We ran optB86b-vdW on Tl2PdK2 (Cmce) and found that its heat of formation is -0.1 eV/atom.
When SnZnLiSbO6 (Pnn2) is calculated with r2SCAN+rVV10, the heat of formation is -1.9 eV/atom.
When NbFeSb (P-62m) is calculated with r²SCAN, the heat of formation is 0.0 eV/atom.
When ordered In0.5Ga1.5S3 (Pc) is calculated with r2SCAN+rVV10, the heat of formation is -0.8 eV/atom.
We ran GGA-PBEsol on Cu3Li (P6_3/mmc) and found that its heat of formation is 0.0 eV/atom.
When Ba2Bi2O5 (P21/c) is calculated with r²SCAN, the heat of formation is -2.1 eV/atom.
When NbTaLaCsO7 (Cm) is calculated with r²SCAN, the heat of formation is -3.2 eV/atom.
When IrOsTa (Pnma) is calculated with r²SCAN, the heat of formation is -0.3 eV/atom.
When ordered BeSiSb0.5As1.5 (C2) is calculated with r²SCAN, the heat of formation is -0.2 eV/atom.
When Tm7P3S6 (P-31m) is calculated with r2SCAN+rVV10, the heat of formation is -2.2 eV/atom.
When ordered Ba0.5Sr0.5PtO3 (Pmmn) is calculated with r²SCAN, the heat of formation is -1.7 eV/atom.
We ran HSE on Ga2InO3N (Ima2) and found that its heat of formation is -1.3 eV/atom.
When Pb4Hf6B3 (R-3m) is calculated with r²SCAN, the heat of formation is -0.5 eV/atom.
We ran r²SCAN on Th3Cu2S7 (P6_3) and found that its heat of formation is -1.8 eV/atom.
We ran GGA-PBEsol on α-ZrSi (Pnma) and found that its heat of formation is -1.0 eV/atom. Measurements on it find a formation enthalpy of -35 kcal/mol, or -0.759 eV/atom (B27 orthorhombic).
We ran r2SCAN+rVV10 on CsPtGa2 (R-3m) and found that its heat of formation is -0.5 eV/atom.
We ran r²SCAN on ZnHf (R-3m) and found that its heat of formation is -0.2 eV/atom.
When CsSe4S5 (P1) is calculated with r2SCAN+rVV10, the heat of formation is -0.2 eV/atom.
We ran r²SCAN on KFe8Sc15S32 (R-3m) and found that its heat of formation is -1.6 eV/atom.
We ran r²SCAN on Zr4N5H (I4) and found that its heat of formation is -1.7 eV/atom.
We ran r²SCAN on W3Ta3Cs2Te4S8 (Pmm2) and found that its heat of formation is -1.0 eV/atom.
When Zn19Ni10Ca (P4/m) is calculated with r²SCAN, the heat of formation is -0.2 eV/atom.
When V4Ba3O13 (C2/c) is calculated with HSE, the heat of formation is -2.8 eV/atom.
We ran r2SCAN+rVV10 on CsGa3Te4 (Cmmm) and found that its heat of formation is -0.6 eV/atom.
We ran r2SCAN+rVV10 on Cs2InAsTe (Pbcm) and found that its heat of formation is -0.8 eV/atom.
We ran r²SCAN on ZnTa4 (P2_1/m) and found that its heat of formation is 0.0 eV/atom.
When Sn7MoMg8Sb15Te (P1) is calculated with r2SCAN+rVV10, the heat of formation is -0.1 eV/atom.
When Pt4CaO5 (I4/m) is calculated with r2SCAN+rVV10, the heat of formation is -0.5 eV/atom.
We ran r²SCAN on WSc2O6 (P4_2/mnm) and found that its heat of formation is -3.2 eV/atom.
When AuPt7Zr2 (C2/m) is calculated with r²SCAN, the heat of formation is -0.9 eV/atom.
We ran r²SCAN on PbGa4CdRh2Ni3 (P4/nmm) and found that its heat of formation is -0.4 eV/atom.
When Ni3Zr4Ge (Pmm2) is calculated with GGA-PBEsol, the heat of formation is -0.6 eV/atom.